Simulation summary

Compound  Symmetry  Case  Theory  Remark  Result
amorphous indium zinc oxide with an atomic In:Zn ratio of 5:1  -  In atom (bonded to 5 O; 3.22 Å from the defect) at an O vacancy holding one H (charge +1; as H on metal; the missing O was bonded to 2 In and 1 Zn; nearest metals Zn at 1.9 Å, In at 2.2 Å, In at 2.6 Å, Zn at 2.7 Å and In at 3.3 Å)  LAK on r2SCAN geometries  such values missed their lab check, which had only other elements; a learned potential made the glass; includes a lasting rearrangement of the glass  ¹¹⁵In C_Q -108 MHz
Mo  Im-3m  ordered substitutional alloy with V occupying 1/16 of the Mo sites, neutral Mo15V cell of symmetry Pm-3m, in tension along [100], other stresses relaxed  DFT-r2SCAN  not checked against measurements; earlier instabilities weren't tested  tensile σ_ideal (first true-stress peak) 31.0 GPa; engineering strain corresponding to the ideal tensile strength 12.5 %